ScI2Cl in C2/m; r2SCAN+rVV10; bulk elastic modulus: 13 GPa